Simulation summary

At the B3LYP-D3(BJ) saddle energies with OrbMol vibrations in Eyring rates level, HF with trifluoroacetic acid, 185 °C, 3000 Pa (remark: the pressure is the additive's, beside 1,000 Pa of HF) shows an additive-assisted fraction of the nitride etch rate of 0.99, a log10 nitride ER (nm/min) of -1.17 and a log10 selectivity towards nitride of 6.06.